Computed values

Within r2SCAN, Ni3(O2)4 (R-3) is found to have a closest O–O contact distance of 1.40 Å and a closest Ni–O contact distance of 1.97 Å. Within r2SCAN, perovskite-type Rh₃EuB is found to have a closest Rh–B contact distance of 2.11 Å and a closest Eu–Rh contact distance of 2.98 Å. Cs₂NiN₄O₁₂ (P-1, triclinic) was studied in r2SCAN+U, where its closest N–O contact distance equals 1.22 Å, its closest Ni–O contact distance equals 2.01 Å and its closest Cs–O contact distance equals 3.06 Å. Cd₈Te₇Se (F-43m, cubic) was studied in r2SCAN+rVV10, where its closest Cd–Se contact distance equals 2.69 Å and its closest Cd–Te contact distance equals 2.81 Å. Within r2SCAN+rVV10, VAgP₂Se₆ (P1, triclinic) is found to have a closest P–Se contact distance of 2.18 Å, a closest V–Se contact distance of 2.51 Å and a closest Ag–Se contact distance of 2.77 Å. 1T-ZrS2 (P-3m1) was studied in r2SCAN+rVV10, where its closest Zr–S contact distance equals 2.57 Å. C₈H₇NdO₉ (P-1, triclinic) was studied in r2SCAN+rVV10, where its closest H–O contact distance equals 0.98 Å, its closest H–C contact distance equals 1.09 Å, its closest C–O contact distance equals 1.23 Å and its closest Nd–O contact distance equals 2.38 Å. MnCeLi₂Cl₈ (P2/m, monoclinic) was studied in r2SCAN+U+rVV10, where its closest Li–Cl contact distance equals 2.42 Å, its closest Mn–Cl contact distance equals 2.42 Å and its closest Ce–Cl contact distance equals 2.59 Å. BeTlBr₃ (C2/m, monoclinic) was studied in r2SCAN+rVV10, where its closest Be–Br contact distance equals 2.14 Å and its closest Tl–Br contact distance equals 3.30 Å. Within r2SCAN+rVV10, PbLa₂At₂ (P-3m1, trigonal) is found to have a closest La–Pb contact distance of 3.24 Å and a closest La–At contact distance of 3.41 Å. LiVS2 (P-3m1) was studied in r2SCAN, where its closest V–S contact distance equals 2.44 Å and its closest Li–S contact distance equals 2.58 Å. BiGd₃O₇ (P-1, triclinic) was studied in r2SCAN, where its closest Bi–O contact distance equals 2.06 Å and its closest Gd–O contact distance equals 2.24 Å.